Within rev-vdW-DF2//r²SCAN+rVV10, the reaction Sc* + 3 F* + TMEDA(g) → Sc vacancy + ScF3(TMEDA)(g) (TMEDA = tetramethylethylenediamine) at a top Sc atom (originally bonded to 5 F) on ScF3(100) at its fivefold site (1.62 nm² cell) (remark: not checked against measurements; the vacancy's form may be peculiar to r2SCAN+rVV10) is found to have an overall reaction energy per atom removed of 2.88 eV.

Within RPBE//r²SCAN+rVV10, the reaction Al* + 3 F* + 3 Ga(NMe2)3(g) → Al vacancy + Al(NMe2)3(g) + 3 GaF(NMe2)2(g) at a top Al atom (originally bonded to 2 O and 2 F) on a-Al₂O₃ with an areal fluorine density of 7.2×10¹⁴ cm⁻² (1.11 nm^2 surface supercell) (remark: r2SCAN+rVV10 missed its lab check on which materials etch; one patch of a glass that a learned potential made; the surface is metastable, as it has a lower form) is found to have an overall reaction energy per atom removed of 2.41 eV.

Within HSE06-D3(BJ)//r²SCAN+rVV10, the reaction Hf* + 4 F* + 2 Sn(acac)2(g) → HfF2(acac)2(g) + 2 SnF(acac)(g) at the added Hf atom (originally bonded to 6 F) on HfF4(100) with one added HfF4 unit (1.52 nm² cell) (remark: r2SCAN+rVV10 missed its lab check on which materials etch) is found to have an overall reaction energy per atom removed of 0.68 eV.

Within r²SCAN+rVV10, the etch reaction ZnO(s) + 2 HCl(g) + TMEDA(g) → ZnCl2(TMEDA)(g) + H2O(g) (TMEDA = tetramethylethylenediamine) of ZnO bulk (P63mc) is found to have an overall reaction energy per atom removed of -1.85 eV.